Simulation summary

## BaPbZr2O6 in Amm2
SCAN results
calculated band gap: 3.98 eV